Simulation summary

NaSc2Al7C7 (P-6m2) / r2SCAN / bulk modulus B0: 137 GPa